DFT-LDA run on rutile TiO₂, (100) epi layer, fully strained to MoO₂, sp. gr. C2 (remark: not checked against measurements; one mode may be slightly unstable) finished: strain energy with respect to the stress-free structure = 151.8 meV per formula unit, average biaxial stress (+ tensile, − compressive) = -9.2 GPa, in-plane misfit strain from the basal lattice constant (tensile positive) = 5.77 %, film in-plane strain set through cell parameter c (positive in tension) = -5.52 %
DFT-LDA run on perovskite-phase SrSnO₃, pseudomorphic (001) layer, equibiaxial strain -1%, crystal symmetry P21/m (remark: not checked against measurements) finished: strain energy with respect to the stress-free structure = 11.4 meV per formula unit, average biaxial stress (+ tensile, − compressive) = -2.9 GPa
DFT-LDA run on Ruddlesden-Popper form of Sr₃Ti₂O₇, pseudomorphic (001) layer, equibiaxial strain -1%, crystal symmetry I4/mmm (remark: not checked against measurements; its symmetry isn't settled) finished: strain energy with respect to the stress-free structure = 32.2 meV per formula unit, average biaxial stress (+ tensile, − compressive) = -3.6 GPa
GGA-PBEsol run on rutile TiO2, (110) film at +2% biaxial strain, space group Ima2 (remark: not checked against measurements) finished: strain energy with respect to the stress-free structure = 31.4 meV per formula unit, average biaxial stress (+ tensile, − compressive) = 7.5 GPa
r²SCAN+rVV10 run on perovskite SrTiO3, (111) film clamped to the lattice of SrRuO3, space group Cc (remark: not checked against measurements) finished: strain energy with respect to the stress-free structure = 1.3 meV per formula unit, average biaxial stress (+ tensile, − compressive) = 1.1 GPa, applied in-plane strain ε∥ (biaxial, tensile > 0) = 0.32 %
r²SCAN+rVV10 run on perovskite-phase LaLuO₃, pseudomorphic (001) layer, equibiaxial strain +2%, crystal symmetry P21/m (remark: not checked against measurements) finished: strain energy with respect to the stress-free structure = 46.3 meV per formula unit, average biaxial stress (+ tensile, − compressive) = 5.2 GPa
GGA-PBEsol run on rutile-phase TiO₂ with 1 substitutional Zr on the Ti sublattice per 8-formula-unit supercell, pseudomorphic (110) layer on IrO₂, Cm symmetry (remark: not checked against measurements; for one orientation of the dopants; its symmetry isn't settled) finished: strain energy with respect to the stress-free structure = 110.0 meV per formula unit, average biaxial stress (+ tensile, − compressive) = 2.8 GPa, in-plane misfit strain from the basal lattice constant (tensile positive) = -3.49 %, film in-plane strain set through cell parameter c (positive in tension) = 5.83 %
r²SCAN+rVV10 run on rutile-phase TiO₂ with 1 substitutional Ge on the Ti sublattice per 8-formula-unit supercell, pseudomorphic (110) layer on IrO₂, Cm symmetry (remark: not checked against measurements; for one orientation of the dopants) finished: strain energy with respect to the stress-free structure = 163.9 meV per formula unit, average biaxial stress (+ tensile, − compressive) = 10.0 GPa, in-plane misfit strain from the basal lattice constant (tensile positive) = -1.98 %, film in-plane strain set through cell parameter c (positive in tension) = 7.33 %